{"compound": "MoNbS4", "space_group": "Pmma", "method": "HSE06+D3(BJ)", "remark": "doubtful: it includes the strain energy of another functional's geometry", "total-energy difference E − E(ordered Pmmn) [meV per atom]": 1.512}
{"compound": "ordered Rb0.5K0.5C", "space_group": "Cc", "method": "HSE06", "total-energy difference E − E(ordered Pmmn) [meV per atom]": 20.10}